Simulation summary

alpha-quartz silica, P incorporated on the Si sublattice complexed with interstitial O, net spin 1 μB at charge 0 and 0 μB at charge -1, in a metastable form at charge 0 by DD-r2SCAN (remark: from an extrapolated curve; such barriers missed their lab check, and real ones can be far lower) => classical hole-capture energy barrier from the crossing of the configuration-coordinate curves, initial charge -1 1.80 eV
β-silicon nitride (space group No. 176), O incorporated on the N sublattice complexed with the N vacancy, on the N site with 3 Si neighbours at a mean 1.73 Å and the N site with 3 Si neighbours at a mean 1.74 Å, net spin 0 μB at charge -2 and 1 μB at charge -3 by r2SCAN (remark: such barriers missed their lab check, and real ones can be far lower) => height of the crossing point above the initial-state minimum in the configuration coordinate diagram, electron capture at q = -2 0.04 eV, Marcus electron-capture barrier, q = -2 0.04 eV
monoclinic gallium oxide, Sb incorporated on the Ga sublattice, on the Ga site with 6 O neighbours at a mean 2.00 Å, net spin 0 μB at charge +2 and 1 μB at charge +1 by DD-r2SCAN (remark: one charge is never the lowest (negative U); from an extrapolated curve; such barriers missed their lab check, and real ones can be far lower) => height of the crossing point above the initial-state minimum in the configuration coordinate diagram, electron capture at q = +2 0.02 eV, Marcus electron-capture barrier, q = +2 0.04 eV
ordered Hf₀.₅Zr₀.₅O₂ (space group No. 7), Ti incorporated on the Hf sublattice, net spin 1 μB at charge +1 and 0 μB at charge 0 by HSE06 (remark: the same atoms are lower as another defect; the host also self-traps holes; from an extrapolated curve; such barriers missed their lab check, and real ones can be far lower) => classical hole-capture energy barrier from the crossing of the configuration-coordinate curves, initial charge 0 0.09 eV, Marcus barrier for hole capture in charge state 0 0.11 eV
m-hafnium oxide, In incorporated on the Hf sublattice complexed with a H interstitial defect, net spin 1 μB at charge +1 and 0 μB at charge 0 by HISS (remark: such barriers missed their lab check, and real ones can be far lower) => height of the crossing point above the initial-state minimum in the configuration coordinate diagram, electron capture at q = +1 2.36 eV
zinc-blende GaAs (space group F-43m), Zn on Ga's site next to a vacancy of Ga, net spin 2 μB at charge 0 and 1 μB at charge -1 by HISS (remark: the same atoms are lower as another defect; it has rearranged away from the named sites; one vibration describes it poorly; such barriers missed their lab check, and real ones can be far lower) => height of the crossing point above the initial-state minimum in the configuration coordinate diagram, electron capture at q = 0 0.72 eV, Marcus electron-capture barrier, q = 0 0.04 eV, Marcus barrier for hole capture in charge state -1 0.00 eV
bixbyite indium oxide (space group No. 206), Ti incorporated on the In sublattice complexed with the In vacancy, on the In site with 6 O neighbours at a mean 2.18 Å and the In site with 6 O neighbours at a mean 2.19 Å, net spin 2 μB at charge +2 and 1 μB at charge +1 by DD-r2SCAN (remark: the same atoms are lower as another defect; such barriers missed their lab check, and real ones can be far lower) => height of the crossing point above the initial-state minimum in the configuration coordinate diagram, electron capture at q = +2 0.33 eV, Marcus electron-capture barrier, q = +2 0.38 eV
anatase (titanium dioxide), Ti vacancy, net spin 0 μB at charge -2 and 1 μB at charge -3, in a metastable form at charge -2 by HISS (remark: one charge is never the lowest (negative U); a lower electronic state was found; one vibration describes it poorly; the carrier changes its orbital on the way; such barriers missed their lab check, and real ones can be far lower) => height of the crossing point above the initial-state minimum in the configuration coordinate diagram, electron capture at q = -2 0.61 eV
InGaZnO4 (space group P2/m), Hf on In's site next to a vacancy of Ga, with its cations ordered, on the In site with 6 O neighbours at a mean 2.19 Å, net spin 3 μB at charge +3 and 2 μB at charge +2 by r2SCAN (remark: the same atoms are lower as another defect; the spin is unsure; the carrier changes its orbital on the way; one charge would lose its carrier to a band; one vibration describes it poorly; from an extrapolated curve; such barriers missed their lab check, and real ones can be far lower) => height of the crossing point above the initial-state minimum in the configuration coordinate diagram, electron capture at q = +3 1.54 eV, Marcus electron-capture barrier, q = +3 0.94 eV, classical hole-capture energy barrier from the crossing of the configuration-coordinate curves, initial charge +2 0.28 eV, Marcus barrier for hole capture in charge state +2 0.27 eV
θ-alumina, N incorporated on the O sublattice, on the O site with 3 Al neighbours at a mean 1.83 Å, net spin 0 μB at charge +3 and 1 μB at charge +2 by DD-r2SCAN (remark: it has rearranged away from the named sites; the same atoms are lower as another defect; a lower electronic state was found; the carrier changes its orbital on the way; one vibration describes it poorly; such barriers missed their lab check, and real ones can be far lower) => classical hole-capture energy barrier from the crossing of the configuration-coordinate curves, initial charge +2 0.32 eV
hexagonal gallium nitride, Ta interstitial defect, net spin 1 μB at charge +4 and 0 μB at charge +3, in a metastable form at charge +3 by HSE06 (remark: the same atoms are lower as another defect; such barriers missed their lab check, and real ones can be far lower) => height of the crossing point above the initial-state minimum in the configuration coordinate diagram, electron capture at q = +4 0.72 eV, Marcus electron-capture barrier, q = +4 0.07 eV, classical hole-capture energy barrier from the crossing of the configuration-coordinate curves, initial charge +3 0.02 eV, Marcus barrier for hole capture in charge state +3 0.00 eV
cubic yttrium oxide (space group No. 206), Bi incorporated on the Y sublattice, on the Y site with 6 O neighbours at a mean 2.28 Å, net spin 0 μB at charge 0 and 1 μB at charge -1 by DD-r2SCAN (remark: one charge is never the lowest (negative U); such barriers missed their lab check, and real ones can be far lower) => height of the crossing point above the initial-state minimum in the configuration coordinate diagram, electron capture at q = 0 0.01 eV, Marcus electron-capture barrier, q = 0 0.00 eV
wurtzite zinc oxide, P incorporated on the O sublattice, net spin 0 μB at charge +3 and 1 μB at charge +2, in a metastable form at charge +3 by HISS (remark: the same atoms are lower as another defect; a lower electronic state was found; it has rearranged away from the named sites; one charge is never the lowest (negative U); one vibration describes it poorly; such barriers missed their lab check, and real ones can be far lower) => classical hole-capture energy barrier from the crossing of the configuration-coordinate curves, initial charge +2 0.08 eV
diamond cubic silicon, Te substitutional complexed with a Te substitutional, net spin 1 μB at charge +1 and 0 μB at charge 0 by HSE06 (remark: depends on the cell's size; such barriers missed their lab check, and real ones can be far lower) => height of the crossing point above the initial-state minimum in the configuration coordinate diagram, electron capture at q = +1 0.13 eV, Marcus electron-capture barrier, q = +1 0.08 eV
4H-silicon carbide, vanadium incorporated on the Si sublattice complexed with the Si vacancy, on the hexagonal site of Si and the quasi-cubic site of Si, net spin 2 μB at charge -1 and 1 μB at charge -2 by HSE06 (remark: the spin is unsure; from an extrapolated curve; such barriers missed their lab check, and real ones can be far lower) => height of the crossing point above the initial-state minimum in the configuration coordinate diagram, electron capture at q = -1 0.15 eV
A-type lanthanum oxide, C incorporated on the La sublattice, net spin 1 μB at charge +2 and 0 μB at charge +1 by r2SCAN (remark: the same atoms are lower as another defect; such barriers missed their lab check, and real ones can be far lower) => height of the crossing point above the initial-state minimum in the configuration coordinate diagram, electron capture at q = +2 1.08 eV